Calculations on cubic YCrF6 (Fm-3m, No. 225) with r²SCAN+U yield a field gradient Vzz (Y) of 0.00 ×10²¹ V/m², a field gradient Vzz (Cr) of 0.00 ×10²¹ V/m², a field gradient Vzz (F) of 9.55 ×10²¹ V/m² and a field gradient's asymmetry (F) of 0.00. With r²SCAN, we obtain for hexagonal MoOs3 (P63/mmc, No. 194) a field gradient Vzz (Mo) of -4.94 ×10²¹ V/m², a field gradient's asymmetry (Mo) of 0.00, a quadrupole coupling size (Mo) of 2.63 MHz and a highest NQR line (Mo) of 0.788 MHz. With r²SCAN, we obtain for Fr2EuAgF6 (Fm-3m) a field gradient Vzz (Fr) of -0.01 ×10²¹ V/m², a field gradient's asymmetry (Fr) of 0.30, a field gradient Vzz (Ag) of -0.63 ×10²¹ V/m², a field gradient's asymmetry (Ag) of 0.10, a field gradient Vzz (F) of 3.30 ×10²¹ V/m² and a field gradient's asymmetry (F) of 0.06. With r²SCAN+rVV10, we obtain for monoclinic KGeAsTe3 (P21/m, No. 11) a field gradient Vzz (K) of -0.80 ×10²¹ V/m², a field gradient's asymmetry (K) of 0.49, a quadrupole coupling size (K) of 1.17 MHz, a highest NQR line (K) of 0.606 MHz, a field gradient Vzz (Ge) of -6.03 ×10²¹ V/m² and a field gradient's asymmetry (Ge) of 0.08. With r²SCAN, we obtain for Sr2Pt3AgIn4 (P-4m2) a field gradient Vzz (Sr) of 1.63 ×10²¹ V/m², a field gradient's asymmetry (Sr) of 0.75, a quadrupole coupling size (Sr) of 12.0 MHz, a highest NQR line (Sr) of 1.90 MHz, a field gradient Vzz (Ag) of 7.50 ×10²¹ V/m² and a field gradient's asymmetry (Ag) of 0.00. With r²SCAN+rVV10, we obtain for Ba2TeBr2F (Ibam) a field gradient Vzz (Br) of -3.37 ×10²¹ V/m², a field gradient's asymmetry (Br) of 0.03, a quadrupole coupling size (Br) of 25.2 MHz, a highest NQR line (Br) of 12.6 MHz, a field gradient Vzz (F) of 0.76 ×10²¹ V/m² and a field gradient's asymmetry (F) of 0.62. With r²SCAN, we obtain for triclinic CaAg(SO4)2 (P-1, No. 2) a field gradient Vzz (S) of -2.27 ×10²¹ V/m², a field gradient's asymmetry (S) of 0.65, a quadrupole coupling size (S) of 3.80 MHz and a highest NQR line (S) of 2.03 MHz. Calculations on CsKThF6 (P-31c) with r²SCAN yield a field gradient Vzz (Cs) of 2.58 ×10²¹ V/m², a field gradient's asymmetry (Cs) of 0.00, a quadrupole coupling size (Cs) of 0.214 MHz, a highest NQR line (Cs) of 0.046 MHz, a field gradient Vzz (K) of 1.50 ×10²¹ V/m² and a field gradient's asymmetry (K) of 0.00. Calculations on monoclinic ScNb2O6 (P21/c, No. 14) with r²SCAN yield a field gradient Vzz (Sc) of 3.70 ×10²¹ V/m², a field gradient's asymmetry (Sc) of 0.20, a quadrupole coupling size (Sc) of 19.7 MHz, a highest NQR line (Sc) of 4.20 MHz, a field gradient Vzz (Nb) of -2.91 ×10²¹ V/m² and a field gradient's asymmetry (Nb) of 0.43. Calculations on monoclinic CuFeIO6 (Pc, No. 7) with r²SCAN yield a field gradient Vzz (Cu) of 19.0 ×10²¹ V/m², a field gradient's asymmetry (Cu) of 0.85, a quadrupole coupling size (Cu) of 101 MHz, a highest NQR line (Cu) of 56.4 MHz, a field gradient Vzz (Fe) of 2.21 ×10²¹ V/m² and a field gradient's asymmetry (Fe) of 0.35. With r²SCAN, we obtain for LaCo3 (R-3m) a field gradient Vzz (La) of -15.7 ×10²¹ V/m², a field gradient's asymmetry (La) of 0.00, a quadrupole coupling size (La) of 78.2 MHz and a highest NQR line (La) of 16.8 MHz. Calculations on tetragonal Cu6ZnFe2Sn3S12 (I-4, No. 82) with r²SCAN yield a field gradient Vzz (Zn) of -0.31 ×10²¹ V/m², a field gradient's asymmetry (Zn) of 0.00, a quadrupole coupling size (Zn) of 0.900 MHz, a highest NQR line (Zn) of 0.270 MHz, a field gradient Vzz (Fe) of 13.6 ×10²¹ V/m² and a field gradient's asymmetry (Fe) of 0.05. With r²SCAN, we obtain for Nb4SnC2Te (P-6m2) a field gradient Vzz (Sn) of -26.9 ×10²¹ V/m², a field gradient's asymmetry (Sn) of 0.00, a field gradient Vzz (C) of 0.14 ×10²¹ V/m², a field gradient's asymmetry (C) of 0.00, a field gradient Vzz (Te) of 9.14 ×10²¹ V/m² and a field gradient's asymmetry (Te) of 0.00. With r²SCAN+rVV10, we obtain for monoclinic RbAgZrTe2S (P21/m, No. 11) a field gradient Vzz (Rb) of 2.51 ×10²¹ V/m², a field gradient's asymmetry (Rb) of 0.42, a quadrupole coupling size (Rb) of 8.11 MHz, a highest NQR line (Rb) of 4.17 MHz, a field gradient Vzz (Ag) of -1.03 ×10²¹ V/m² and a field gradient's asymmetry (Ag) of 0.93. Calculations on monoclinic NaZn2InCl6 (C2/c, No. 15) with r²SCAN+rVV10 yield a field gradient Vzz (Na) of -0.91 ×10²¹ V/m², a field gradient's asymmetry (Na) of 0.02, a quadrupole coupling size (Na) of 2.28 MHz, a highest NQR line (Na) of 1.14 MHz, a field gradient Vzz (Zn) of 3.34 ×10²¹ V/m² and a field gradient's asymmetry (Zn) of 0.89. Calculations on LaCoAl2 (Cmcm) with r²SCAN yield a field gradient Vzz (La) of -10.4 ×10²¹ V/m², a field gradient's asymmetry (La) of 0.29, a quadrupole coupling size (La) of 51.9 MHz, a highest NQR line (La) of 11.0 MHz, a field gradient Vzz (Co) of 10.1 ×10²¹ V/m² and a field gradient's asymmetry (Co) of 0.14. With r²SCAN+rVV10, we obtain for orthorhombic BaYAgTe2Se (Cmcm, No. 63) a field gradient Vzz (Ag) of -0.78 ×10²¹ V/m², a field gradient's asymmetry (Ag) of 0.21, a field gradient Vzz (Ba) of 0.91 ×10²¹ V/m², a field gradient's asymmetry (Ba) of 0.65, a quadrupole coupling size (Ba) of 5.19 MHz and a highest NQR line (Ba) of 2.77 MHz. Calculations on Ta2Fe3Sn (P63/mmc) with r²SCAN yield a field gradient Vzz (Sn) of -4.05 ×10²¹ V/m² and a field gradient's asymmetry (Sn) of 0.00. With r²SCAN, we obtain for Sc5Mg2Ni2Cu (P4/mbm) a field gradient Vzz (Mg) of -0.36 ×10²¹ V/m², a field gradient's asymmetry (Mg) of 0.73, a quadrupole coupling size (Mg) of 1.74 MHz, a highest NQR line (Mg) of 0.481 MHz, a field gradient Vzz (Ni) of 4.82 ×10²¹ V/m² and a field gradient's asymmetry (Ni) of 0.97. With r²SCAN, we obtain for tetragonal SrMgAu2In (I-4m2, No. 119) a field gradient Vzz (Sr) of 4.45 ×10²¹ V/m², a field gradient's asymmetry (Sr) of 0.00, a quadrupole coupling size (Sr) of 32.8 MHz, a highest NQR line (Sr) of 5.47 MHz, a field gradient Vzz (Mg) of 0.05 ×10²¹ V/m² and a field gradient's asymmetry (Mg) of 0.00. With r²SCAN, we obtain for Ti2RhAl3 (P63/mmc) a field gradient Vzz (Al) of -1.36 ×10²¹ V/m², a field gradient's asymmetry (Al) of 0.50, a quadrupole coupling size (Al) of 4.80 MHz and a highest NQR line (Al) of 1.38 MHz. With r²SCAN, we obtain for Ge13Si18P (Pm) a field gradient Vzz (P) of 1.68 ×10²¹ V/m² and a field gradient's asymmetry (P) of 0.82. With r²SCAN+rVV10, we obtain for rhombohedral Rb3CaCe3Se8 (R-3m, No. 166) a field gradient Vzz (Rb) of -4.19 ×10²¹ V/m², a field gradient's asymmetry (Rb) of 0.70, a quadrupole coupling size (Rb) of 13.5 MHz, a highest NQR line (Rb) of 7.30 MHz, a field gradient Vzz (Ca) of 0.90 ×10²¹ V/m² and a field gradient's asymmetry (Ca) of 0.00. With r²SCAN, we obtain for tetragonal SrMg2Pt4Ge4 (I-42m, No. 121) a field gradient Vzz (Sr) of 3.45 ×10²¹ V/m², a field gradient's asymmetry (Sr) of 0.00, a quadrupole coupling size (Sr) of 25.5 MHz, a highest NQR line (Sr) of 4.24 MHz, a field gradient Vzz (Mg) of -3.04 ×10²¹ V/m² and a field gradient's asymmetry (Mg) of 0.94.